| crystal | symmetry | system | functional | result |
|---|---|---|---|---|
| trigonal ordered BeSe0.375S0.625 | P3m1, no. 156 | (11-20) slab | r²SCAN | surface energy γ 0.52 J m-2 |
| rhombohedral CuGeAsTe | R3m, no. 160 | - | HSE06 | calculated VBM–CBM gap 0.00 eV |
| cubic Na3BiO3 | I-43m, no. 217 | - | r²SCAN | mass density 4.89 g/cm3; decomposition energy (negative if stable) -78 meV/atom; E_coh 3.57 eV atom⁻¹ |
| orthorhombic ZnUO4 | Cmmm, no. 65 | - | r2SCANh | calculated direct band gap 3.22 eV; mass density 8.18 g/cm3 |